PBEsol run on Be migration along the Ti-terminated Rh(111)/TiN(111) coincidence interface, 16:13 surface unit cells, twist angle 13.9°, in-plane strain in TiN of -0.4% and -0.4% (remark: the same calculation in r2SCAN missed its lab check; an idealized interface) finished: relative energy of substitutional Be, referenced to the most stable Be state there = 0.00 eV, relative stability of the Be interstitial/interstitialcy (energy above the lowest-energy Be state there) = 1.20 eV